compound	symmetry	case	functional	excess relaxation volume of the pair over the two separated defects combined [Å³]	largest shift in position of any host atom [Å]	Bader charge on Cu [e]	d_min(Cu-Mo) [Å]	displacement of Cu from the ideal lattice site [Å]	Bader charge on Cl [e]
Mo	No. 229	substitutional Cu-Cl pair (both on Mo sites), 2.87 Å pair in a 108-site cell, parent sites 3.15 Å apart, 4 host atoms common to both first shells	r2SCAN meta-GGA	0.2	0.05	-0.39	2.65	0.21	-0.80